DFT results

Al₃IrNiRh [P3m1, No. 156], neutral Rh vacancy defect (Vac(Rh)), 36-atom cell, from the pure elements by SOGGA → energy of formation 1.61 eV
Bi₂PSn₄ [R-3m, No. 166], neutral Sn vacancy defect (Vac(Sn)) (3-fold site), 28-atom cell, from the pure elements by HSE (remark: doubtful: it includes the strain energy of another functional's geometry) → energy of formation 0.68 eV
AuIN₂Sr₄ [R-3m, No. 166], neutral antisite Au on the I sublattice (Au(I)), 32-atom cell, from the pure elements by r2SCAN+D3(BJ) (remark: doubtful: it includes the strain energy of another functional's geometry) → energy of formation 2.87 eV
Mo₃NbSe₆Te₂ [P3m1, No. 156], neutral Se self-interstitial (Seᵢ), 36-atom cell, from the pure elements by LDA (remark: doubtful: it includes the strain energy of another functional's geometry) → energy of formation 0.58 eV